Calculated properties

| Formula | Case | Theory | Quadrupole coupling eQVzz/h of ²⁷Al [MHz] | Net spin on the atom (in its Voronoi cell) [electrons] |
|---|---|---|---|---|
| wurtzite aluminium nitride | hafnium substitutional on aluminum neighboring a nitrogen vacancy, charge -1, spin 1/2, about C1 symmetry, nucleus: Al with 4 N at 1.87 to 1.90 Å, 3.32 Å from the atom with the most spin | r²SCAN on HSE06 geometries | 1.83 | 0.002 |